## SiO$_{2}$(101) (α-cristobalite, single SiOH: 4.9 nm⁻²), surface O atom (bonded to Si, and to Zr of the adsorbate; 0.3 Å below the adsorbate-free surface's top heavy atom) beside the adsorbed product of the step O-Zr(C5H5)(NMe2)2* + H → O-Zr(C5H5)(NMe2)* + HNMe2 (earlier: ZrCp(NMe2)3 binds at O-H and loses NMe2 as HNMe2), θ = 0.61 nm⁻²
r2SCAN+rVV10 results
remark: the product may have lower forms
oxygen–silicon bond length: 1.60 Å
oxygen–zirconium bond distance to the adsorbate: 2.01 Å

## an intermediate of the gas-phase ligand exchange ScCl3 + Al(C2H5)3 → Sc(C2H5)Cl2 + Al(C2H5)2Cl, singlet, with both the old and the new bonds
ωB97X-D3(BJ) results
distance between the Al and Cl atoms that become bonded in the reaction: 2.32 Å
Al-Cl MBO (bond formed on reaction): 0.53

## free-standing α-Al$_{2}$O$_{3}$(0001) slab (corundum, R$\bar{3}$c) with 8 cation layers, indexed with a = 4.8 Å, b = 4.8 Å, c = 13.0 Å, 1 × (3 O → 2 N) per face per 20 Å² cell
r2SCAN+rVV10 results
remark: not checked against measurements; it may have no barrier to the lower form; only metastable
mean cation–N bond length for 3-coordinate N on the lower-vacuum-level side: 1.83 Å
average net charge from Bader partitioning for nitrogen bonded to 3 cations at the surface with the lower vacuum energy level: -2.36 e
mean cation–O bond length for 3-coordinate O on the lower-vacuum-level side: 1.84 Å
average net charge from Bader partitioning for oxygen bonded to 3 cations at the surface with the lower vacuum energy level: -1.67 e

## monoclinic hafnium dioxide, Ti replacing Hf (Ti$_{Hf}$), charge +1, spin 1/2, about C1 symmetry, nucleus: Ti with 7 O at 1.88 to 2.24 Å, part of the defect, 2.07 Å from the atom with the most spin
r2SCAN on HSE06 geometries results
remark: not checked against measurements
⁴⁷Ti quadrupolar coupling constant: 11.6 MHz

## CaCu5 in P6/mmm
TASK results
remark: not checked against measurements
S$_{F}$, summed over both spins: 30.7 Å⁻²
⟨v$_{F}$⟩: 9.03 ×10⁵ m/s
DOS at E$_{F}$: 0.336 states/(eV atom)

## amorphous In-Zn-O with In:Zn = 5:1, Zn atom (neighbours O at 1.98, 2.03, 2.03 and 2.09 Å; H at 1.85 Å; nearest metal Zn at 2.98 Å; 1.85 Å from the defect) at interstitial H (charge 0; as H on metal; nearest metals Zn at 1.9 Å, Zn at 2.8 Å, Zn at 3.0 Å, In at 3.0 Å and In at 3.1 Å)
LAK on r2SCAN geometries results
remark: a learned potential made the glass; the isotropic part lacks core polarization; this form is never the stable one in HSE06
contact hyperfine coupling to the Zn-67 nucleus: -45.2 MHz
smallest-magnitude principal value of the ⁶⁷Zn hyperfine tensor: -36.3 MHz
⁶⁷Zn hyperfine tensor eigenvalue of second-largest magnitude: -43.0 MHz
⁶⁷Zn hyperfine coupling A$_{zz}$ (largest-magnitude principal value): -56.2 MHz

## clean NiSi(010) (Pnma setting, b the shortest axis), surface Ni atom (bonded to H and 5 Si, and to Al of the adsorbate; 0.2 Å above the adsorbate-free surface's top heavy atom) beside intact adsorbed AlH3(NMe3), θ = 0.89 nm⁻²
r2SCAN ΔSCF on r2SCAN+rVV10 geometries results
remark: its lab check passed, but had no case like this; the thin slab distorts; the surface is metastable, as it has a lower form; its calibration, in a metal, may not carry over; at best metastable, as a reacted form is lower
Ni 2p3/2 core-electron binding energy (CEBE) from E$_{F}$ on a scale anchored to one measured line: 853.19 eV

## chlorine-passivated (2×1) reconstruction of the silicon (001) surface, outside the reaction site, reaction Si4H10(g) → Si2H5* + Si2H5* (dissociative adsorption) at the two atoms of one dimer (bare Si and bare Si), 2.36 nm² slab cell
transition-state theory on r2SCAN+rVV10 results
remark: this method missed its lab check on barriers; a lower path may exist
log10 of the rate constant in s⁻¹ from the adsorbed state at 800 °C: 9.5
log10 of the rate constant in s⁻¹ from the adsorbed state at 1000 °C: 10.0

## aqueous cleavage of the Si-Si bond of SiH(OH)-SiH2 in the ring SiH(OH)(SiH2)4 (a cluster model of amorphous silicon) by HF2⁻, associative pathway, 3 additional explicit waters, etchant concentration 1 mol/L
PBE0-D3(BJ)/SMD//B3LYP-D4 results
remark: this method missed its lab check
Gibbs free energy of the product complex relative to the separated reactants at 25 °C: -80.3 kJ mol⁻¹

## a-Si$_{3}$N$_{4}$ with 4.3 NH$_{2}$ sites and 4.3 NH sites per nm² of surface, intact adsorbed N2H4, θ = 0.86 nm⁻²
r2SCAN on r2SCAN+rVV10 geometries results
remark: one small patch, and a learned potential made the glass; the surface is metastable, as it has a lower form
adsorption-induced vacuum level shift ΔE$_{vac}$ (relative to the surface without adsorbate): -0.24 eV

## AlN in P63mc, In on Al's site at the threading screw (c-type) dislocation, Burgers vector [0001], line along [0001], lowest core structure found, one defect per 10.0 Å of line
HSE06 on r2SCAN geometries results
remark: the same calculation in r2SCAN missed its lab check in Si
defect–dislocation binding energy for q = 0, positive for attraction: 2.08 eV

## W-site Ag in amorphous W$_{2}$N, arithmetic mean over sites
RPBE on r2SCAN geometries results
remark: not checked against measurements; a learned potential made the glass; sites were chosen for an easy hop of the host's atom
vacancy binding energy, E$_{b}$, with a neighbouring W vacancy (positive if attractive): 0.17 eV

## bare C54-phase TiSi$_{2}$(001), HfCl4 adsorbed on a full inhibitor layer of bis(dimethylamino)dimethylsilane (bound by SiMe2(NMe2)2 → SiC4H12N* + C2H6N*; 1.3 per nm²), lateral cell area: 1.57 nm²
r2SCAN+rVV10 results
remark: not checked against measurements; it binds more strongly between the inhibitors; the slab has a lower form
molecular ΔE$_{ads}$ (negative for binding): -0.46 eV

## a-In-Ga-Zn-O (In:Ga:Zn = 2:1:1) containing an H_i defect, model 3 (171 atoms/cell), Fermi level at E$_{C}$, reservoir ½H$_{2}$
hybrid DFT (HSE06) results
remark: a learned potential made the glass; not checked against measurements
defect formation energy at the lowest-energy site, q = +1: -1.36 eV
minimum E$_{form}$ over sites (q = -1, non-hydride structures omitted at q = -1): 0.82 eV
lowest formation energy over all sites for a hydroxyl next to two trapped electrons at charge -1: 0.41 eV

## gaseous B(OiPr)⁺, doublet, cation of: isopropoxoboron
ωB97X-D3(BJ) results
Hirshfeld charge on B: 0.62 e
OiPr Hirshfeld charge: 0.38 e
unpaired spin population on boron from Hirshfeld analysis: 0.99
Hirshfeld spin population (N$_{α}$ − N$_{β}$) of the iPrO moiety: 0.01

## β-gallia in No. 12, defect pair of N replacing O and N replacing O (N$_{O}$–N$_{O}$), charge -1, spin 1/2, on the O site with 3 Ga at a mean 1.87 Å and the O site with 3 Ga at a mean 1.87 Å, about C2h symmetry, nucleus: Ga with 1 N at 1.90 Å and 5 O at 1.97 to 2.15 Å, 1.9 Å from the atom with the most spin, mean of 2 alike
DD-PBE0 on HSE06 geometries results
remark: this charge is never the stable one; the isotropic part lacks core polarization
A$_{iso}$(⁶⁹Ga): -83.3 MHz
axial hyperfine coupling constant b of ⁶⁹Ga (with A∥ = a + 2b): 1.86 MHz

## TiN (100), bare, inhibitor layer of pentanenitrile (bound by BuCN → C5H8N* + ½ H2), lateral cell area: 1.78 nm²
r2SCAN+rVV10 results
remark: this method missed its lab check on layers' densities and losses
coverage-dependent reaction energy per added molecule (0 to 0.6 molecules per nm²): -1.24 eV
coverage-dependent reaction energy per added molecule (0.6 to 1.1 molecules per nm²): -1.28 eV
coverage-dependent reaction energy per added molecule (1.1 to 1.7 molecules per nm²): -1.27 eV
coverage-dependent reaction energy per added molecule (1.7 to 2.2 molecules per nm²): -1.39 eV
coverage-dependent reaction energy per added molecule (2.2 to 2.8 molecules per nm²): -1.18 eV
coverage-dependent reaction energy per added molecule (2.8 to 3.4 molecules per nm²): -0.45 eV

## low-density amorphous InGaZnO$_{4}$ (5.24 g/cm³), O atom (bonded to 3 In at 2.06 to 2.11 Å), defect-free quenched configuration #6
DFT (r2SCAN) results
remark: such values missed their lab check; a learned potential made the glass
nuclear quadrupole coupling constant C_Q of ¹⁷O: 4.99 MHz
asymmetry parameter of the nuclear quadrupole interaction: 0.19

## reaction AlH2(acac)* → AlH(acac)* + H* on Ir(111), acac: acetylacetonate
rev-vdW-DF2 results
remark: this method missed its lab check
E$_{TS}$ − E(gas-phase reactant): -3.73 eV

## adatom of aluminum on the D022 Al$_{3}$Ta(001) surface whose top layer is aluminum, without reconstruction, thermodynamically most stable termination
DFT (PBEsol) results
remark: the same calculation in r2SCAN missed its lab check on pure metals' adatoms; this ideal face wouldn't be stable in equilibrium
activation energy for migration: 0.89 eV
migration barrier counted from the lowest metastable state on its path: 0.80 eV

## gaseous CFClI2, name: chlorofluorodiiodomethane
ωB97M-V//ωB97X-D3(BJ) results
I 5p weight in the excess-electron MO of the relaxed anion: 53 %
C 2p weight in the excess-electron MO of the relaxed anion: 17 %
C 2s weight in the excess-electron MO of the relaxed anion: 17 %
Cl 3p weight in the excess-electron MO of the relaxed anion: 6 %
r$_{rms}$ of the extra electron's orbital in the relaxed anion: 2.3 Å

## the gas-phase reaction Al(C2H5)2(EtCp) → AlH(C2H5)(EtCp) + C2H4
CCSD(T)//PBE0-D3(BJ) results
remark: the same calculation in ωB97M-V missed its lab check
reaction enthalpy at 298 K: 110.6 kJ mol⁻¹

## an O vacancy in amorphous Ga-Zn oxide (Ga:Zn = 5:1), 174-atom sample no. 6
r2SCAN + transition-state theory results
remark: a learned potential made the glass; not checked against measurements
log10(D [cm²/s]) (q = +2, T = 100 °C): -25.2
log10(D [cm²/s]) (q = +2, T = 200 °C): -19.8
log10(D [cm²/s]) (q = +2, T = 300 °C): -16.3
log10(D [cm²/s]) (q = +2, T = 400 °C): -13.9

## second transition state in the aqueous cleavage of the Si-O bond of Si(OH)3-OC2H5 (a cluster model of deposited SiO2) by HF2⁻, 3 further explicit waters, etchant at 1 mol/L, associative path; at this point: 2 H transfers
ωB97M-V/SMD//B3LYP-D4 results
Si–O(leaving group) Wiberg bond index: 0.47
IAO atomic charge at the Si centre: 1.90 e
charge of the departing O atom in the intrinsic atomic orbital basis: -0.64 e